Calculated properties

1. (0 1 0) orthorhombic BaVS$_{3}$ surface, thickness t = 11.4 Å: r²SCAN (remark: doubtful: this method may have relaxed the cell to another structure than the given one) E$_{vac}$ − E$_{VBM}$ 3.97 eV
2. (0 1 0) Nb1 O5 V1 surface (P2$_{1}$/m, no. 11), thickness t = 9.2 Å: GGA-PBEsol E$_{vac}$ − E$_{VBM}$ 6.54 eV
3. In3AlSb4 (P3m1), (11-20) surface, 11.3 Å film: HSE06 E$_{vac}$ − E$_{VBM}$ 5.08 eV
4. InAlAsSb (Pmn21), (110) surface, 7.5 Å film: SCAN E$_{vac}$ − E$_{VBM}$ 5.16 eV
5. (1 1 0) Al1 Au1 S2 surface (P2/c, no. 13), thickness t = 12.6 Å: r2SCAN+D4 E$_{vac}$ − E$_{VBM}$ 6.17 eV
6. (0 0 1) Ag1 Ca1 La1 Se3 surface (P2$_{1}$/m, no. 11), thickness t = 17.9 Å: r²SCAN E$_{vac}$ − E$_{VBM}$ 5.14 eV
7. (11-20) ordered Mg$_{0.25}$Cd$_{0.25}$Zn$_{0.5}$Te surface (P3m1, no. 156), thickness t = 8.8 Å: GGA-PBEsol E$_{vac}$ − E$_{VBM}$ 5.54 eV
8. (11-20) Al1 Ge2 In1 Sr1 surface (P3m1, no. 156), thickness t = 4.4 Å: PBEsol+D3 E$_{vac}$ − E$_{VBM}$ 4.08 eV
9. (1 0 0) Ba1 Bi2 Mg1 surface (P4/nmm, no. 129), thickness t = 4.7 Å: HISS+SOC E$_{vac}$ − E$_{VBM}$ 3.18 eV
10. (0 0 1) LiScSi$_{2}$O$_{6}$ clinopyroxene surface (C2/c, no. 15), thickness t = 7.5 Å: HISS E$_{vac}$ − E$_{VBM}$ 7.60 eV
11. (1 1 0) Mg2 Mn1 S6 Sc2 surface (C2/m, no. 12), thickness t = 10.4 Å: GGA-PBEsol E$_{vac}$ − E$_{VBM}$ 4.80 eV
12. (0 1 0) Hg3 S1 Te2 surface (Cmc2$_{1}$, no. 36), thickness t = 11.5 Å: r2SCAN+D3(BJ) E$_{vac}$ − E$_{VBM}$ 5.29 eV
13. (0 1 0) K2 Ni3 Se4 surface (Fddd, no. 70), thickness t = 5.2 Å: r²SCAN E$_{vac}$ − E$_{VBM}$ 3.47 eV
14. (1 1 0) Ba2 Bi2 Mg1 surface (Cmc2$_{1}$, no. 36), thickness t = 19.2 Å: r²SCAN E$_{vac}$ − E$_{VBM}$ 2.85 eV
15. S2 Sn1 Zn1 (Cm, no. 8), isolated sheet, 2L: LDA (remark: doubtful) E$_{vac}$ − E$_{VBM}$ 6.14 eV
16. (11-20) ordered Ga$_{0.2}$Al$_{0.8}$As$_{0.2}$Sb$_{0.8}$ surface (R3m, no. 160), thickness t = 8.6 Å: vdW-DF-cx E$_{vac}$ − E$_{VBM}$ 4.99 eV
17. Al1 Cl3, isolated sheet: HSE06 E$_{vac}$ − E$_{VBM}$ 8.92 eV
18. (1 1 0) C2 Ge3 surface (Imm2, no. 44), thickness t = 11.4 Å: r2SCAN+SOC E$_{vac}$ − E$_{VBM}$ 4.77 eV
19. (11-20) Ca2 Ra1 Sb2 surface (P-3m1, no. 164), thickness t = 10.3 Å: HISS+SOC E$_{vac}$ − E$_{VBM}$ 4.11 eV
20. F2 O2 U1 (R-3m, no. 166), isolated sheet, 2L: r2SCAN+rVV10+SOC E$_{vac}$ − E$_{VBM}$ 9.02 eV
21. Sn2S3Te (C2/m), sheet, 2 layers: LDA E$_{vac}$ − E$_{VBM}$ 6.07 eV
22. CuNb2O6 (P-1), (100) surface, 3.6 Å film: r2SCAN+D3(BJ) (remark: not the ground state) E$_{vac}$ − E$_{VBM}$ 6.38 eV
23. ordered Mg$_{0.5}$Zn$_{0.5}$Sn$_{2}$O$_{3}$, neutral magnesium-on-tin antisite (Mg$_\text{Sn}$) (site 3 of 4) in a sheet, 36 atoms/cell: LDA (remark: doubtful) E$_{vac}$ − E$_{VBM}$ 4.97 eV
24. Bi1 S3 Sb3 Te3, isolated sheet: LDA E$_{vac}$ − E$_{VBM}$ 5.35 eV
25. AgSbS2 (P2/c), (100) surface, 9.8 Å film: r²SCAN E$_{vac}$ − E$_{VBM}$ 5.45 eV
26. (1 0 0) Cl5 Cs2 Tl1 surface (I4mm, no. 107), thickness t = 7.7 Å: SOGGA E$_{vac}$ − E$_{VBM}$ 7.11 eV
27. (0 0 1) As2 Cd1 surface (P2$_{1}$/c, no. 14), thickness t = 12.3 Å: TASK E$_{vac}$ − E$_{VBM}$ 5.02 eV
28. (0 0 1) Ag2 Na2 Se4 Th1 surface (C2/m, no. 12), thickness t = 20.8 Å: GGA-PBEsol E$_{vac}$ − E$_{VBM}$ 3.77 eV
29. RhGeTe (Pbca), (001) surface, 11.5 Å film: r²SCAN E$_{vac}$ − E$_{VBM}$ 5.30 eV
30. (1 0 0) Au2 S4 Sn1 Sr1 surface (I222, no. 23), thickness t = 9.7 Å: PBEsol+D3(BJ) E$_{vac}$ − E$_{VBM}$ 5.44 eV
31. LiBa2CuP2 (P-6m2), (11-20) surface, 8.6 Å film: HISS E$_{vac}$ − E$_{VBM}$ 3.40 eV
32. Sn5Se4 (P21/c), (010) surface, 11.4 Å film: GGA-PBEsol E$_{vac}$ − E$_{VBM}$ 4.31 eV